DFT results

Rb2Cu6SnGe (R3m, rhombohedral), lattice fixed to that of Rb2Au6SnGe by PBEsol => calculated energy gap 0.0 eV
Pb5Si10C (P3m1, trigonal) by HSEsol => calculated energy gap 0.0 eV